Computed values

compound  symmetry  theory  remark  E_form [eV/atom]
GePt2Ru2Si3  Pm, monoclinic  r2SCAN  doubtful: it includes the strain energy of another functional's geometry  -0.63
ordered Sn0.5Ge0.5O2  R-3m, rhombohedral  PBEsol  -  -1.41
Si5TaW3  Cm, monoclinic  r2SCAN  -  -0.22
AlB5Sb6  P-62m  PBE+D3(BJ)  -  0.88